First-principles data

Calculations on an O atom (bonded to 1 In and 2 Ga; 3.05 Å from the defect) at interstitial H (charge -1; as a hydroxyl; nearest metals In at 2.6 Å, In at 2.7 Å, Ga at 2.8 Å, In at 2.8 Å and In at 3.0 Å) in amorphous InGaZnO4 (cooled at 270 K/ps) with DFT-r2SCAN (remark: not checked against measurements; a learned potential made the glass; metals trap two of the electrons, and in HSE06 such forms are almost never as stable as charge +1; includes a lasting rearrangement of the glass; without the cell's charged background, about 0.2 eV higher per unit of positive charge; with the core hole its sign may differ) yield an initial-state oxygen 1s core-electron binding energy minus its mean value in the film without defects of 0.62 eV and an initial-state ΔBE(O 1s) vs. the same atom without the defect of -0.05 eV.